First-principles data

DFT (r2SCAN) predicts that La3Ta2N6 (I4/mmm) has a formation energy of -1.64 eV per atom. r²SCAN+U predicts that MnTi2GeO6 (R3) has a formation energy of -2.56 eV per atom. DFT (r2SCAN) predicts that Y4TiO4Se4 (C2/m) has a formation energy of -2.94 eV per atom. DFT (r2SCAN) gives CsAc3F10 (Fm-3m) a formation energy of -4.30 eV per atom. DFT (r2SCAN) gives SrPtTeO6 (P312) a formation energy of -1.57 eV per atom. DFT (r2SCAN) predicts that NdZnPO (R-3m) has a formation energy of -2.03 eV per atom. DFT (r2SCAN) predicts that SmZn3P3 (P6_3/mmc) has a formation energy of -0.74 eV per atom. DFT (r2SCAN) predicts that quartz-type boron arsenate (P3_121) has a formation energy of -1.79 eV per atom. DFT (r2SCAN) gives gadolinium orthoaluminate (GdAlO3) (Imma) a formation energy of -3.57 eV per atom. In the lab, GdAlO3 (perovskite, Pnma) shows a formation enthalpy of -1785 kJ/mol (298 K). r²SCAN+rVV10 gives barium ditelluride (BaTe2) (I4/mcm) a formation energy of -1.43 eV per atom. r²SCAN+rVV10 gives AgZn2GaTe4 (I-42m) a formation energy of -0.41 eV per atom. DFT (r2SCAN) predicts that molybdenum hemicarbide (Mo2C) (P-31m) has a formation energy of -0.11 eV per atom. Measurements on Mo2C (hexagonal, P63/mmc) find a formation enthalpy of -0.159 eV/atom. r²SCAN+U predicts that Fe15O16 (P1) has a formation energy of -1.43 eV per atom. DFT (r2SCAN) predicts that Ga2Ge2O7 (P2_1/c) has a formation energy of -1.89 eV per atom. r²SCAN+U gives Ca2CrTaO6 (C2/m) a formation energy of -3.19 eV per atom. DFT (r2SCAN) gives Ta3S4 (P63/m) a formation energy of -1.15 eV per atom.